DFT results

Calculations on a neutral interstitial H atom in ordered YTa0.5Nb0.5Si (#115) (24-atom host supercell, chemical potentials taken from the elemental phases) with HSE06 hybrid DFT (remark: doubtful: it includes the strain energy of another functional's geometry) yield a formation energy of -1.09 eV.
Calculations on the NbCoP (010) surface (#62) (5.4 Å thick) with HSE06 hybrid DFT yield a work function of 4.41 eV.
Calculations on MnCo2Zn (#225) with r2SCAN meta-GGA (remark: doubtful) yield a volume of 11.8 Å³ per atom.
With HSE06 hybrid DFT, we obtain for SrLaAg2Ge2 (P-3m1) a density of states within about 0.2 eV of the Fermi level of 0.462 states/eV per atom.